Computed values

| formula | space group | system | theory | result |
|---|---|---|---|---|
| Ni4 Si6 Y1 | I-42m, #121 | - | GGA-PBEsol | density of electronic states g(E) within roughly 0.4 eV on either side of the Fermi level 0.407 states/eV per atom |
| Ge3 Sb2 Se3 Te3 | R3m, #160 | - | SCAN+rVV10 | density of electronic states g(E) within roughly 0.4 eV on either side of the Fermi level 0.209 states/eV per atom |
| MgMnRu2 | R-3m | +3% biaxial strain in the (0001) plane | BEEF-vdW | density of electronic states g(E) within roughly 0.4 eV on either side of the Fermi level 1.114 states/eV per atom; maximum local spin moment 2.571 μB |
| Sc3YN2 | P63/mmc | +2.4% biaxial strain in the (0001) plane | GGA-PBEsol | density of electronic states g(E) within roughly 0.4 eV on either side of the Fermi level 0.756 states/eV per atom; E(ε) − E(0) 15.29 meV atom⁻¹; mean in-plane stress σ_∥ (positive = tensile) 5.935 GPa |